Simulation summary

Calculations on a single Ti adatom on Mo(110) under 1.5% of biaxial compression with DFT (PBEsol) (remark: not checked against measurements) yield an adatom migration barrier for hopping in the most favourable direction of 0.305 eV. With RPBE, we obtain for a Hf adatom on Al(111) (remark: the same calculation in r2SCAN+rVV10 missed its lab check on metal adatoms) an Eb of the adatom relative to the free atom (negative = bound) of -3.646 eV. Calculations on gaseous GeFCl2 (name: dichlorofluorogermyl radical) with G0W0@ωB97X-D3(BJ)//ωB97X-D3(BJ) (remark: not checked against measurements) yield a binding energy of occupied level 1, counted from the highest, with levels of like energy grouped of 10.3 eV, a binding energy of occupied level 2, counted from the highest, with levels of like energy grouped of 12.4 eV, a binding energy of occupied level 3, counted from the highest, with levels of like energy grouped of 12.7 eV, a binding energy of occupied level 4, counted from the highest, with levels of like energy grouped of 13.0 eV, a binding energy of occupied level 5, counted from the highest, with levels of like energy grouped of 13.4 eV and a binding energy of occupied level 6, counted from the highest, with levels of like energy grouped of 13.7 eV. Calculations on (22-43)/(22-43) symmetric tilt interface with common [1-100] axis between two grains of hcp Zr with r2SCAN meta-GGA (remark: not checked against measurements; r2SCAN puts another bulk phase lower; may depend on the cell's size; the boundary is a wide layer) yield a work of separation of the interface of 3.11 J m-2. Calculations on a freestanding Hf0.5Zr0.5O2 membrane with (011) faces and 8 cation layers, derived from the polar oIII polymorph (Pca2_1) (c polar axis, Hf and Zr ordered in alternate planes, +1.5% biaxial in-plane strain, 1 pairs of OH⁻ (positive face) and H⁺ (negative face) per 39 Å² cell) with PBEsol on r2SCAN+rVV10 geometries (remark: not checked against measurements; the bare film is only metastable) yield a H2O uptake energy of the bare film, normalised to the number of charge pairs placed on its faces (negative if favourable) of -3.034 eV. With r2SCAN ΔSCF on r2SCAN+rVV10 geometries, we obtain for an O atom (bonded to H and C, and to Hf of the surface; donating an H bond to O) of intact adsorbed acetylacetone (enol) on a-HfO2 with F coverage of 6.7 nm⁻² (coverage 0.84 × 10¹⁴ cm⁻²) (remark: its lab check passed, but had no case like this; one small patch, and a learned potential made the glass; the surface is metastable, as it has a lower form) a binding energy Eb of the oxygen 1s level with respect to the vacuum level of the surface without adsorbates (calibrated to one measured line) of 539.91 eV, an O 1s chemical shift referenced to the substrate's own O 1s line of 4.28 eV, an initial-state contribution to the substrate-referenced oxygen 1s binding-energy shift of 3.05 eV and an O 1s final-state shift vs. the substrate line of 1.23 eV. With r2SCAN meta-GGA, we obtain for an O vacancy holding one H (charge 0; with one electron trapped on metals) in amorphous Ga2O3 (remark: not checked against measurements; a learned potential made the glass; such forms are almost never the stable ones; some sites may ionize in a larger cell) a standard deviation σ of the entire electron paramagnetic resonance spectrum due to indium, gallium and hydrogen hyperfine splittings, mean of 33 sites of 121.0 mT, a square root of the second central moment of the full In, Ga and H EPR hyperfine pattern, minimum over 33 sites of 40.1 mT, a σ of the entire EPR pattern (In, Ga and H hfs), max of 33 sites of 195.0 mT and a standard deviation (1σ) across 33 sites of the overall rms ESR linewidth from In, Ga and H hyperfine coupling of 42.4 mT. With DFT (PBEsol), we obtain for wurtzite GaN with 33.3% Gd on the cation sublattice (film orientation (0001), biaxial strain -3%, one Ga32Gd16N48 SQS, switching path: uniform, via layered hexagonal) a spontaneous polarisation along c, taken as half the switched charge of 122.2 μC/cm2. With HISS, we obtain for F on O's site in wurtzite BeO (space group P63mc) (net spin 0 μB at charge -1 and 1 μB at charge -2) (remark: one charge is never the lowest (negative U); such values missed their lab check) a PL FWHM (0 K, hole capture, initial charge -2) of 0.88 eV. Calculations on gaseous CHCl2I (name: dichloroiodomethane) with ωB97M-V//ωB97X-D3(BJ) yield an I 5p weight in the excess-electron MO of the fragmented anion of 98 % and a ⟨r²⟩^(1/2) of the extra electron's orbital in the dissociated anion of 1.6 Å. Calculations on a Si atom (bonded to 4 O at 1.61 to 1.73 Å; 2.9 Å from the defect's centre; 0.3 Å into the amorphous SiO2 from the interface) at an O vacancy (charge +2; 1.3 Å into the amorphous SiO2 from the interface) in a stack of SiO2 (amorphous) on Ga2O3(-201) (β phase) with r2SCAN ΔSCF on HSE06 geometries (remark: atoms' shifts narrowly missed their lab check; one small model of the interface; includes a wider rearrangement of the stack; atoms move off their sites; the frozen core made Si's shifts 12% too large in test molecules) yield a Si 2p BE shift vs. the same atom without the defect of 0.74 eV. Calculations on dissociation of adsorbed Al(CH3)F2 into Al(CH3)F* and F* on Al-terminated ZrAl3(110) (D0₂₃ structure) with rev-vdW-DF2 yield an Al-F bond length in the transition state (breaking bond) of 3.25 Å, an imaginary frequency of the transition state (magnitude, rigid slab) of 79 cm⁻¹, a transition-state net Bader charge of the adsorbate of -1.42 e and a zero-point vibrational energy correction to the forward reaction barrier of -0.03 eV. Calculations on Al-site Nb (Nb_Al) in α-Al2O3 (space group R-3c) (charge 0, spin 1, about C3 symmetry, nucleus: Al with 6 O at 1.84 to 1.98 Å, 3.57 Å from the atom with the most spin, mean of 3 alike) with r2SCAN on HSE06 geometries (remark: the isotropic part lacks core polarization) yield a ²⁷Al isotropic hyperfine coupling constant of 8.74 MHz and a ²⁷Al anisotropic hyperfine constant b (A∥ = a + 2b) of 0.70 MHz. With r2SCAN meta-GGA, we obtain for an O atom (bonded to 1 In and 2 Ga; 2.67 Å from the defect) at an O vacancy (charge 0; the missing O was bonded to 3 Ga; nearest metals Ga at 1.9 Å, Ga at 2.2 Å, Ga at 2.4 Å, Ga at 2.6 Å and Ga at 3.9 Å) in amorphous InGaO_x (In/Ga = 1/5) (remark: not checked against measurements; a learned potential made the glass; with the core hole its sign may differ) an initial-state O 1s core-level binding energy shift relative to the O average in the defect-free film of -0.34 eV and an O 1s binding energy shift in the initial-state approximation, relative to the same atom without the defect of 0.04 eV. Calculations on the removal of one surface atom as H2O(g) on SrO-terminated tetragonal SrTiO3 (001), originally clean, after adsorbing 2.5 HF per square nanometre (surface area of 1.21 nm² per cell) with HSE06//r2SCAN+rVV10 (remark: not checked against measurements; an upper bound) yield an E_rem, lowest value among the sites found, any ligands sourced from the surface of 1.59 eV. Calculations on Ge-site Ir (Ir_Ge) in argutite (GeO2) (spin state with total moment 1 μB for defect charge 0 and 0 μB for defect charge -1) with HISS + one-dimensional multiphonon theory with HSE06 coupling (remark: other routes probably dominate; such values missed their lab check badly, and real capture can be far faster) yield a σp (direct multiphonon, 300 K, q = -1) of 1.6e-24 cm².